Simulation summary

Q: What does r2SCAN give for Zr3PdZn2 in #123?
A: The min. optical phonon freq. at Γ (imag. as negative) is 82.01 cm⁻¹.

Task: estimate the LDA result for gold(I) cyanide in #160 (remark: doubtful: it relaxed to a cell whose proportions differ from the given one's by over 8%).
Answer: min. optical phonon freq. at Γ (imag. as negative) 219.7 cm⁻¹

Task: estimate the MACE-MPA-0 (machine-learned potential) result for strontium stannate in #63.
Answer: min. optical phonon freq. at Γ (imag. as negative) 84.53 cm⁻¹

Q: What does MACE-MPA-0 (machine-learned potential) give for V2TiSiC4 in #156 (ε = +2.25% along [0001], all other strain components zero)?
A: The min. optical phonon freq. at Γ (imag. as negative) is 91.74 cm⁻¹.

Q: What does HSE06 give for MgAgAl4 in #12 (under biaxial strain of +0.8% in the (001) plane)?
A: The min. optical phonon freq. at Γ (imag. as negative) is 75.40 cm⁻¹.

Q: What does PBEsol give for ordered InP0.5As0.5 in #12?
A: The min. optical phonon freq. at Γ (imag. as negative) is 37.03 cm⁻¹, the κl,avg (300 K) is 13.40 W m⁻¹ K⁻¹ and the lattice thermal conductivity (κxx + κyy + κzz)/3 at room temperature with one isotope per element is 13.42 W m⁻¹ K⁻¹.

Task: estimate the PBEsol result for Ti2RhZn in Fm-3m.
Answer: min. optical phonon freq. at Γ (imag. as negative) 93.69 cm⁻¹

Q: What does PET-OMat-S (machine-learned potential) give for epsilon-titanium monoxide (under biaxial strain of +3% in the (0001) plane)?
A: The min. optical phonon freq. at Γ (imag. as negative) is 242.1 cm⁻¹.

Q: What does MACE-MPA-0 (machine-learned potential) give for BaSrAg2Ga2 in P-3m1?
A: The min. optical phonon freq. at Γ (imag. as negative) is 59.05 cm⁻¹.

Task: estimate the PBEsol0+SOC result for K2CuIrH6 in #164.
Answer: min. optical phonon freq. at Γ (imag. as negative) -29.17 cm⁻¹

Q: What does r2SCAN give for MnFeGa2 in #225?
A: The min. optical phonon freq. at Γ (imag. as negative) is 147.6 cm⁻¹.

Q: What does PET-OMAD-S (machine-learned potential) give for Si5C3Ge2 in #119 (under biaxial strain of +0.8% in the (001) plane)?
A: The min. optical phonon freq. at Γ (imag. as negative) is 44.26 cm⁻¹.

Q: What does PET-OMat-S (machine-learned potential) give for LaRu2Si2N in #139?
A: The min. optical phonon freq. at Γ (imag. as negative) is 68.79 cm⁻¹.

Task: estimate the PBEsol result for Au7Si in #225.
Answer: min. optical phonon freq. at Γ (imag. as negative) -43.44 cm⁻¹

Q: What does PBEsol give for YAlC in #63?
A: The min. optical phonon freq. at Γ (imag. as negative) is 158.6 cm⁻¹, the electron-phonon mass enhancement parameter λ is 0.166 and the electronic mean free path at room temperature is 20.27 nm.

Task: estimate the HISS result for MnPdNi2 in #123.
Answer: min. optical phonon freq. at Γ (imag. as negative) 141.4 cm⁻¹